Ti2TaNi2PdGe3 (space group No. 38) (ε_biax = +1.5% in the (001) plane) was studied in WC (remark: doubtful: the average over energy may be far from the value at the Fermi level itself, and can even change the other way), where its D(E) averaged from about 0.2 eV below to about 0.2 eV above EF equals 0.543 states/eV per atom.
In3Sb (space group Pmm2) (-3.6% biaxial strain in the (100) plane, other dimensions held) was studied in DFT-PBEsol (remark: doubtful), where its D(E) averaged from about 0.2 eV below to about 0.2 eV above EF equals 0.495 states/eV per atom, its Fermi velocity averaged over the Fermi surface equals 8.312 10⁵ m/s and its elastic strain energy equals 24.66 meV/atom.
the tantalum zirconium titanium silicide TaZrTi2Si4 (space group No. 47) was studied in DFT-r2SCAN, where its D(E) averaged from about 0.2 eV below to about 0.2 eV above EF equals 0.510 states/eV per atom.
V3MoO6 (space group R3) was studied in DFT-PBEsol, where its D(E) averaged from about 0.2 eV below to about 0.2 eV above EF equals 0.333 states/eV per atom, its spin polarization ratio near the Fermi energy equals 42.42 % and its maximum site-projected spin moment equals 1.224 μ_B.
Within DFT (LDA), ordered HgTe0.5S0.5 (space group No. 166) (at the lattice parameters of In2TeS) is found to have a D(E) averaged from about 0.2 eV below to about 0.2 eV above EF of 0.605 states/eV per atom and a Fermi velocity averaged over the Fermi surface of 5.267 10⁵ m/s.
BaVS3 (space group P63/mmc) was studied in DFT (LDA), where its D(E) averaged from about 0.2 eV below to about 0.2 eV above EF equals 0.733 states/eV per atom, its spin polarization ratio near the Fermi energy equals 80.31 % and its maximum site-projected spin moment equals 0.586 μ_B.
Within PBE+rVV10L, intermetallic Ru3Co (space group No. 44) (+3% [010] uniaxial strain) is found to have a D(E) averaged from about 0.2 eV below to about 0.2 eV above EF of 1.125 states/eV per atom, a Fermi velocity averaged over the Fermi surface of 3.812 10⁵ m/s, a spin polarization ratio near the Fermi energy of 3.72 % and a maximum site-projected spin moment of 0.683 μ_B.
intermetallic RuRhCo6 (space group No. 25) was studied in DFT-r2SCAN, where its D(E) averaged from about 0.2 eV below to about 0.2 eV above EF equals 0.944 states/eV per atom, its spin polarization ratio near the Fermi energy equals -33.27 % and its maximum site-projected spin moment equals 1.895 μ_B.
ErVO4 (space group I-4m2) was studied in DFT-PBE (remark: doubtful), where its D(E) averaged from about 0.2 eV below to about 0.2 eV above EF equals 0.942 states/eV per atom.
Within DFT-PBEsol, intermetallic Ni3Pd (space group No. 225) (P = 4 GPa) is found to have a D(E) averaged from about 0.2 eV below to about 0.2 eV above EF of 1.620 states/eV per atom, a spin polarization ratio near the Fermi energy of -65.69 % and a maximum site-projected spin moment of 0.685 μ_B.
Cd2OTe (space group No. 156) was studied in DFT (LDA), where its D(E) averaged from about 0.2 eV below to about 0.2 eV above EF equals 0.264 states/eV per atom.
Hg2AsI (space group No. 160) (ε_biax = +1.6% in the (0001) plane) was studied in PBEsol+D3(BJ), where its D(E) averaged from about 0.2 eV below to about 0.2 eV above EF equals 0.087 states/eV per atom.